{"compound": "cinnabar (HgS)", "space_group": "P3221", "system": "under an applied pressure of 1.5 GPa", "method": "optPBE-vdW", "hole effective mass (harmonic mean over directions) [m_e]": 1.225}
{"compound": "orthorhombic YAlO3", "system": "(100) in-plane biaxial strain of +2%", "method": "LAK", "hole effective mass (harmonic mean over directions) [m_e]": 1.054}
{"compound": "C5H11NO2", "space_group": "P21/c", "system": "under an applied pressure of 6 GPa", "method": "rVV10", "remark": "doubtful", "hole effective mass (harmonic mean over directions) [m_e]": 3.082}
{"compound": "MnTiF6", "space_group": "P-1", "system": "(010) in-plane biaxial strain of -2%", "method": "DFT (PBEsol)", "remark": "doubtful", "hole effective mass (harmonic mean over directions) [m_e]": 1.665}
{"compound": "C5FeO5", "space_group": "C2/c", "system": "under an applied pressure of 1.5 GPa", "method": "HSE06+D3", "remark": "doubtful", "hole effective mass (harmonic mean over directions) [m_e]": 5.511}
{"compound": "C4H7BrINTe2", "space_group": "Cc", "system": "under an applied pressure of 9 GPa", "method": "MS-B86bl", "hole effective mass (harmonic mean over directions) [m_e]": 1.485}
{"compound": "Ba2GaNbO6", "space_group": "P4/mmm", "system": "ε_[100] = -1.6%, uniaxial", "method": "r2SCAN meta-GGA", "remark": "doubtful", "hole effective mass (harmonic mean over directions) [m_e]": 1.493}
{"compound": "MgCu2SiS4", "space_group": "Pmn21", "system": "+0.75% biaxial strain in the (100) plane", "method": "DFT (PBEsol)", "hole effective mass (harmonic mean over directions) [m_e]": 0.756, "energy difference ΔE with respect to the unstrained lattice [meV per atom]": 0.726, "average in-plane stress (σxx + σyy)/2 (tensile > 0) [GPa]": 0.919}
{"compound": "CaY2ZrO6", "space_group": "R3", "system": "+4.5% shear strain between [0001] and [11-20]", "method": "r2SCAN meta-GGA", "remark": "doubtful", "hole effective mass (harmonic mean over directions) [m_e]": 2.881}
{"compound": "SrSn3Ti4O12", "space_group": "Amm2", "system": "-1.5% strain along [010], no Poisson relaxation", "method": "SG4", "remark": "doubtful", "hole effective mass (harmonic mean over directions) [m_e]": 0.797}
{"compound": "Ge2H2Cl4", "space_group": "P21/c", "method": "rVV10", "remark": "doubtful", "hole effective mass (harmonic mean over directions) [m_e]": 2.029}
{"compound": "MgB2GeO6", "space_group": "R-3", "method": "DFT (PBEsol)", "hole effective mass (harmonic mean over directions) [m_e]": 1.407, "polycrystalline shear modulus in the Voigt-Reuss-Hill approximation [GPa]": 100.3, "Young's modulus (Voigt–Reuss–Hill average) [GPa]": 249.3, "elastic modulus C11 [GPa]": 392.5, "elastic modulus C12 [GPa]": 110.4}
{"compound": "H6VO3F3", "space_group": "R3m", "system": "under an applied pressure of 1.5 GPa", "method": "DFT (PBEsol)", "remark": "doubtful: the gap is so narrow that the bands may be inverted", "hole effective mass (harmonic mean over directions) [m_e]": 5.476}
{"compound": "CdBe4S3Te2", "space_group": "Imm2", "system": "+2.25% shear strain between [001] and [100]", "method": "r2SCAN meta-GGA", "hole effective mass (harmonic mean over directions) [m_e]": 0.456, "energy difference ΔE with respect to the unstrained lattice [meV per atom]": 1.497, "shear stress component [GPa]": 1.089}
{"compound": "ordered Mg0.4Zn0.6S", "space_group": "Imm2", "system": "ε_[010] = -1%, uniaxial", "method": "r2SCAN meta-GGA", "hole effective mass (harmonic mean over directions) [m_e]": 0.533, "energy difference ΔE with respect to the unstrained lattice [meV per atom]": 0.536, "uniaxial stress (tension positive) [GPa]": -0.757}
{"compound": "C22H24Te4", "space_group": "P-1", "method": "DFT-LDA", "hole effective mass (harmonic mean over directions) [m_e]": 3.466}
{"compound": "ordered Si0.5Sn0.5", "space_group": "P3m1", "system": "(0001) in-plane biaxial strain of -2.25%", "method": "DFT (PBEsol)", "remark": "doubtful: the gap is so narrow that the bands may be inverted", "hole effective mass (harmonic mean over directions) [m_e]": 0.118}
{"compound": "ordered Si0.5Ge2.5N4", "space_group": "Pm", "method": "DFT (PBEsol)", "remark": "doubtful: two programs disagree under PBEsol", "hole effective mass (harmonic mean over directions) [m_e]": 7.184}
{"compound": "MgPb3S4", "space_group": "C2/m", "method": "DFT-LDA", "hole effective mass (harmonic mean over directions) [m_e]": 0.224}
{"compound": "AuTaBr6", "space_group": "R-3", "system": "under an applied pressure of 2 GPa", "method": "DFT (PBEsol)", "remark": "doubtful", "hole effective mass (harmonic mean over directions) [m_e]": 0.478}
{"compound": "C6H14O5", "space_group": "C2", "method": "rVV10", "remark": "doubtful", "hole effective mass (harmonic mean over directions) [m_e]": 2.664}
{"compound": "GaPbIO6", "space_group": "P312", "method": "TASK", "hole effective mass (harmonic mean over directions) [m_e]": 0.679}
{"compound": "C6H12Cl2HgN4S3", "space_group": "P-1", "method": "r2SCAN+D3(BJ)", "remark": "doubtful", "hole effective mass (harmonic mean over directions) [m_e]": 4.730}
{"compound": "Ba4Bi2S", "space_group": "I4/mmm", "method": "DFT (PBEsol)", "hole effective mass (harmonic mean over directions) [m_e]": 0.423}
{"compound": "CuFeBr2I2", "space_group": "P1", "method": "HSE06 hybrid DFT", "hole effective mass (harmonic mean over directions) [m_e]": 2.177, "largest atomic spin magnetic moment [μB]": 3.930}
{"compound": "NaPbCoH6", "space_group": "Cm", "method": "r2SCAN meta-GGA", "remark": "doubtful", "hole effective mass (harmonic mean over directions) [m_e]": 1.823}
{"compound": "Sn2GeS6", "space_group": "P-3m1", "method": "DFT-LDA", "hole effective mass (harmonic mean over directions) [m_e]": 0.592}
{"compound": "Ca2ScNbO6", "space_group": "Fm-3m", "method": "SCAN+rVV10", "hole effective mass (harmonic mean over directions) [m_e]": 1.285}
{"compound": "Rb2LiAuH6", "space_group": "I4/mmm", "system": "ε_[100] = -1%, uniaxial", "method": "r2SCAN meta-GGA", "remark": "doubtful", "hole effective mass (harmonic mean over directions) [m_e]": 0.878}
{"compound": "Ga4Al3N2As5", "space_group": "Imm2", "method": "r2SCAN meta-GGA", "remark": "doubtful: the gap is so narrow that the bands may be inverted", "hole effective mass (harmonic mean over directions) [m_e]": 0.130}
{"compound": "Cd3Zn2Se3Te2", "space_group": "Cm", "system": "ε_[100] = -0.75%, uniaxial", "method": "vdW-DF-cx", "hole effective mass (harmonic mean over directions) [m_e]": 0.432}
{"compound": "Mg2BeCd3Te6", "space_group": "P3m1", "system": "-0.5% biaxial strain in the (0001) plane", "method": "r2SCAN meta-GGA", "hole effective mass (harmonic mean over directions) [m_e]": 0.345, "energy difference ΔE with respect to the unstrained lattice [meV per atom]": 0.427, "average in-plane stress (σxx + σyy)/2 (tensile > 0) [GPa]": -0.354}